Within r2SCAN, a (100)-oriented surface of orthorhombic CuLa2O4 is found to have a surface energy γ of 1.02 J/m^2.

Within r2SCAN, the (101) surface of Ca16VSi7O32 (P1) (remark: may be polar) is found to have a surface energy γ of 1.01 J/m^2.

Within r2SCAN+rVV10, the (101) surface of TiMo3As4 (Pm) is found to have a surface energy γ of 1.53 J/m^2.

A (001)-oriented surface of Sr2GeO4 (P21/c, monoclinic) was studied in r2SCAN, where its surface energy γ equals 0.83 J/m^2.

A (112)-oriented surface of GaMg6LiO8 (P4/mmm, tetragonal) was studied in r2SCAN, where its surface energy γ equals 2.63 J/m^2.

A (100)-oriented surface of GaK3S3 (P21/c, monoclinic) was studied in r2SCAN, where its surface energy γ equals 0.21 J/m^2.

The (331) surface of pyrochlore Lu2Hf2O7 (Fd-3m) was studied in r2SCAN, where its surface energy γ equals 1.18 J/m^2.

A (100)-oriented surface of Ge3Se4 (C2/m, monoclinic) was studied in r2SCAN+rVV10, where its surface energy γ equals 0.26 J/m^2.